First-principles data

Task: estimate the PET-OMat-S (machine-learned potential) result for Nb₂TaVN₄ [P3m1, no. 156] (P3m1-ordered, unlike-pair fraction 14%).
Answer: energy measured from that of the P3m1 ordering with an unlike-pair fraction of 9% 0.822 meV per atom

Task: estimate the r2SCAN+rVV10 result for MoWCr₂N₄ [P-3m1, no. 164] (P3m1-ordered, unlike-pair fraction 18%) (remark: doubtful: it includes the strain energy of another functional's geometry).
Answer: energy measured from that of the P3m1 ordering with an unlike-pair fraction of 9% 26.41 meV per atom